DFT results

Mn2NiCo (P4/mmm) was studied in mBEEF (remark: doubtful: it includes the strain energy of another functional's geometry), where its energy of mixing from NiMn and CoMn in the Pm-3m structure equals -30.99 meV/atom.